We ran r²SCAN+rVV10 on trigonal ZnB4N4 [No. 164] and found that its reflectance contrast between polarisations at 1550 nm is 75 points.
We ran r²SCAN+rVV10 on hexagonal KB4N4 [No. 187] and found that its reflectance contrast between polarisations at 1550 nm is 88 points.
When Mg2ScS3 [P-3m1] is calculated with r²SCAN+rVV10, the reflectance contrast between polarisations at 1550 nm is 77 points.